The (11-20) surface of MgIr2Zn6 (space group R-3m) (7.3 Å film) was studied in r²SCAN, where its mean nearest-neighbor separation equals 2.495 Å, its vertical distance between the film's topmost and bottommost nuclei equals 6.117 Å and its separation of the closest pair of atoms equals 2.413 Å. A nanosheet of SiTe (space group #164) (number of layers: 4) was studied in r2SCAN+rVV10, where its mean nearest-neighbor separation equals 2.672 Å, its out-of-plane distance between the outermost atoms equals 28.46 Å and its average interlayer spacing equals 7.990 Å. The (001) surface of AgPtSc (space group #129) (8.7-Å-thick slab) was studied in r²SCAN, where its mean nearest-neighbor separation equals 2.732 Å, its vertical distance between the film's topmost and bottommost nuclei equals 6.933 Å and its separation of the closest pair of atoms equals 2.707 Å. The (100) surface of NbLi₃O₄ (space group #139) (10.2-Å-thick slab) was studied in HSE06, where its mean nearest-neighbor separation equals 1.945 Å, its vertical distance between the film's topmost and bottommost nuclei equals 9.373 Å and its separation of the closest pair of atoms equals 1.828 Å.